Computed values

r²SCAN+rVV10//rev-vdW-DF2 predicts that SiF(CH3)2* dissociation to Si(CH3)2* + F* at the (0001) surface of ruthenium (remark: not checked against measurements) has a reaction energy E_rxn, non-interacting separate adsorbates of 0.57 eV.